ordered In₀.₅Ga₀.₅S [P-1, No. 2] was studied in r2SCAN+rVV10, where its volume per atom equals 22.2 Å³/atom. Within r2SCAN, Ni₂P₃S [P-1, No. 2] is found to have a volume per atom of 15.2 Å³/atom.